| Crystal | Case | Theory | Remark | Result |
|---|---|---|---|---|
| Si0.5Ge0.5(100)-(2×1), with one H on each dimer atom | Cl atom (in BCl2; bonded to B; one of 2 alike) of the adsorbed product of the step Si-H* + BCl3 → Si-BCl2* + HCl, coverage 0.82 per nm² | HSE06 ΔSCF on r²SCAN+rVV10 geometries | not checked against measurements; one random arrangement of the alloy; the product may have lower forms | Cl 2p3/2 binding energy shift relative to Cl bonded to B in gas-phase BCl$_3$ -2.25 eV |
| hydroxylated monoclinic ZrO$_2$($\bar{1}$11) surface (4.5 bridging OH/nm²) | Cl atom (in BCl2; bonded to B, and to Zr of the surface; one of 2 alike) of the adsorbed product of the step O-H* + BCl3 → O-BCl2* + HCl, coverage 0.75 per nm² | HSE06 ΔSCF on r²SCAN+rVV10 geometries | not checked against measurements; the product may have lower forms | Cl 2p3/2 binding energy shift relative to Cl bonded to B in gas-phase BCl$_3$ -3.23 eV |
| bare Si(111), with adatoms and rest atoms (2×2) | Cl atom (bonded to Si of the surface) of reacted MoO2Cl2 (split into ClMoO2 (on Si) and Cl (on Si)), coverage 0.65 per nm² | PBEsol ΔSCF on r²SCAN+rVV10 geometries | not checked against measurements; the real surface's full reconstruction is left out; other products may be lower; less sure, as electrons probably drifted into a level that the hole pulls down | Cl 2p3/2 binding energy shift relative to Cl bonded to Mo in gas-phase MoO$_2$Cl$_2$ -2.75 eV |
| bare Ge(100) p(2×2) surface with tilted dimers | Cl atom (in AlCl2; bonded to Al; one of 2 alike) of the adsorbed product of the step AlCl3 → AlCl2* + Cl*, coverage 0.78 per nm² | HSE06 ΔSCF on r²SCAN+rVV10 geometries | not checked against measurements; the product may have lower forms | Cl 2p3/2 binding energy shift relative to Cl bonded to Al in gas-phase AlCl$_3$ -3.35 eV |
| TMS-functionalized α-cristobalite SiO$_2$(101) with 2.4 O-TMS and 2.4 OH per nm² | Cl atom (bonded to Nb; Cl-Nb 2.27 Å) of intact adsorbed NbCl5, coverage 0.61 per nm² | r²SCAN ΔSCF on r²SCAN+rVV10 geometries | not checked against measurements; one of several forms of this termination | ΔBE Cl 2p3/2 vs. gaseous NbCl$_5$ reference averaged over 5 Cl atoms bonded to Nb -1.24 eV; initial-state Cl 2p3/2 core-level shift vs. Cl bonded to Nb in gas-phase NbCl$_5$, averaged over 5 such atoms -0.41 eV; screening-induced part of the Cl 2p3/2 core-level shift relative to the average of 5 Cl atoms bonded to Nb in free NbCl$_5$ molecules -0.83 eV |
| hydroxylated monoclinic HfO$_2$(001) surface (7.6 bridging OH/nm²) | Cl atom (in Cl5Si2; bonded to Si, and to Hf of the surface; accepting an H bond from O) of the adsorbed product of the step O-H* + Si2Cl6 → O-Si(SiCl3)Cl2* + HCl (SiCl3 = trichlorosilyl), coverage 0.95 per nm² | PBEsol ΔSCF on r²SCAN+rVV10 geometries | not checked against measurements; the product may have lower forms | Cl 2p3/2 binding energy shift relative to Cl bonded to Si in gas-phase Si$_2$Cl$_6$ -2.49 eV |
| clean bixbyite In$_2$O$_3$(111) surface | Cl atom (in ClH2Si; bonded to Si) of reacted SiH2Cl2 (split into ClH2Si (on O) and Cl (on In)), coverage 0.56 per nm² | PBEsol ΔSCF on r²SCAN+rVV10 geometries | not checked against measurements; other products may be lower | Cl 2p3/2 binding energy shift relative to Cl bonded to Si in gas-phase SiH$_2$Cl$_2$ -0.82 eV |
| (2×2) phase of fcc-site O on Ir(111) at 1/4 ML coverage | Cl atom (bonded to Si) of intact adsorbed SiCl2, coverage 0.98 per nm² | RPBE ΔSCF on r²SCAN+rVV10 geometries | not checked against measurements; a bond of the surface opens | ΔBE(Cl 2p3/2) vs. Cl bonded to Si in SiCl$_2$(g) (adsorbate-free surface work function Φ added) -1.74 eV |
| hydroxylated bixbyite Y2O3(111), with 3.1 bridging OH per nm² | Cl atom (in Cl3Ti; bonded to Ti) of the adsorbed product of the step O-H* + TiCl4 → O-TiCl3* + HCl, coverage 0.52 per nm² | PBEsol ΔSCF on r²SCAN+rVV10 geometries | not checked against measurements; the product may have lower forms | Cl 2p3/2 binding energy shift relative to Cl bonded to Ti in gas-phase TiCl$_4$ -4.04 eV |
| hydroxylated (001) face of anatase-phase TiO$_2$ bearing 4.7 terminal OH groups per square nanometer | Cl atom (in Cl2HOTi; bonded to Ti; one of 2 alike) of the adsorbed product of the step O-TiCl3* + H2O → O-TiCl2(OH)* + HCl (earlier: TiCl4 binds at O-H and loses Cl as HCl), coverage 0.78 per nm² | HSE06 ΔSCF on r²SCAN+rVV10 geometries | not checked against measurements; the real surface's full reconstruction is left out; the product may have lower forms | Cl 2p3/2 binding energy shift relative to Cl bonded to Ti in gas-phase TiCl$_4$ -1.68 eV |
| β-Si3N4(0001) with 6.0 NH2 and 6.0 NH per nm² | Cl atom (in Cl3H5HfN3Ti; bonded to Ti; accepting 2 H bonds from N) of the adsorbed product of the step Hf-N-H* + TiCl4 → Hf-N-TiCl3* + HCl (earlier: HfCl4 binds at N-H and loses Cl as HCl, then NH3 replaces the grafted group's Cl with NH2, releasing HCl (three times)), coverage 0.67 per nm² | HSE06 ΔSCF on r²SCAN+rVV10 geometries | not checked against measurements; the product may have lower forms | Cl 2p3/2 binding energy shift relative to Cl bonded to Ti in gas-phase TiCl$_4$ -4.82 eV |
| clean (110) surface of NiAl | Cl atom (bonded to W, and to Al of the surface; Cl-W 2.73 Å, Cl-surface Al 2.26 Å; one of 2 alike) of intact adsorbed WCl6, coverage 1.08 per nm² | RPBE ΔSCF on r²SCAN+rVV10 geometries | not checked against measurements; partly dissociated, with a bond stretched by over 18%; may be in another magnetic state; at best metastable, as a reacted form is lower | ΔBE(Cl 2p3/2) vs. Cl bonded to W in WCl$_6$(g) (adsorbate-free surface work function Φ added) -2.68 eV |